Q: What does r²SCAN+rVV10 give for C15H18N2O2S [P-1]?
A: The ΔE_hull is 171 meV per atom, the E_coh is 4.79 eV atom⁻¹ and the ρ_calc is 1.45 g cm⁻³.

Q: What does DFT-HSE06 give for ZrVAt6 [P-31m]?
A: The calculated minimum direct band gap is 2.01 eV.

Task: estimate the DFT-r2SCAN result for hexagonal SrAuGa [P-6m2].
Answer: shear modulus G 22.5 GPa, elastic modulus (E) 59.3 GPa, lateral contraction ratio ν 0.32, ρ_calc 7.82 g cm⁻³, bulk modulus B 48.1 GPa and universal anisotropic index 0.63

Q: What does r²SCAN+U shifted to the HSE06 gap give for monoclinic MgNiGe2O6 [P21/c]?
A: The static refractive index n(0) is 1.80, the electronic part of the relative permittivity (ε_el) is 3.25, the refractive index at a wavelength of 589 nm is 1.83, the long-wavelength refractive-index anisotropy is 0.025, the Δn at 589 nm is 0.027 and the Abbe no. is 43.

Task: estimate the DFT-HSE06 result for tetragonal Ba2NiPt4Ge3 [P-4m2].
Answer: calculated E_gap 0.00 eV

Task: estimate the DFT-r2SCAN result for monoclinic Ag2In2SnS6 [C2/m].
Answer: shear modulus G 19.5 GPa, elastic modulus (E) 50.3 GPa, lateral contraction ratio ν 0.29, ρ_calc 5.21 g cm⁻³, bulk modulus B 22.9 GPa and universal anisotropic index 7.0

Q: What does DFT-r2SCAN give for tetragonal Ce2Mg17Ru4 [I-42m]?
A: The cerium 5d density of states at the Fermi energy per eV per cerium atom is 0.46, the cerium 4f density of states at the Fermi energy per eV per cerium atom is 0.48 and the ruthenium 4d density of states at the Fermi energy per eV per ruthenium atom is 0.35.

Task: estimate the DFT-r2SCAN result for trigonal Ti2Rh3Al [P-3m1].
Answer: spectral reflectance R(λ) at 450 nm 45 %, spectral reflectance R(λ) at 550 nm 46 %, spectral reflectance R(λ) at 633 nm 47 % and spectral reflectance R(λ) at 650 nm 47 %